First-principles data

r2SCAN meta-GGA run on ScGaO3 in C2/c finished: mean on site force constant (Sc) = 256 N/m, mean on site force constant (Ga) = 357 N/m, mean on site force constant (O) = 230 N/m
r2SCAN meta-GGA run on TaGe2 in P6222 finished: mean on site force constant (Ta) = 206 N/m, mean on site force constant (Ge) = 150 N/m
r2SCAN meta-GGA run on hexagonal K3DySi2O7 in P63/mcm finished: mean on site force constant (K) = 43 N/m, mean on site force constant (Dy) = 270 N/m, mean on site force constant (Si) = 744 N/m, mean on site force constant (O) = 281 N/m
r2SCAN+rVV10 run on RbTmS2 in R-3m finished: mean on site force constant (Rb) = 41 N/m, mean on site force constant (Tm) = 140 N/m, mean on site force constant (S) = 103 N/m
r2SCAN meta-GGA run on Tl6TeO12 in R-3 finished: mean on site force constant (Tl) = 204 N/m, mean on site force constant (Te) = 615 N/m, mean on site force constant (O) = 168 N/m
r2SCAN meta-GGA run on hexagonal intermetallic Sc3PdAu2In3 in P-62m finished: mean on site force constant (Sc) = 86 N/m, mean on site force constant (Pd) = 127 N/m, mean on site force constant (Au) = 96 N/m, mean on site force constant (In) = 119 N/m
r2SCAN meta-GGA run on rhombohedral Na3Sn2ClF6 in R-3c finished: mean on site force constant (Na) = 56 N/m, mean on site force constant (Sn) = 195 N/m, mean on site force constant (Cl) = 27 N/m, mean on site force constant (F) = 93 N/m
r2SCAN meta-GGA run on orthoenstatite MgSiO3 finished: mean on site force constant (Mg) = 176 N/m, mean on site force constant (Si) = 744 N/m, mean on site force constant (O) = 337 N/m